Simulation summary

| formula | space group | system | functional | ionisation energy [eV] |
|---|---|---|---|---|
| Ga2TeS | P-3m1 | two-dimensional structure, 2 ML | rev-vdW-DF2 | 5.52 |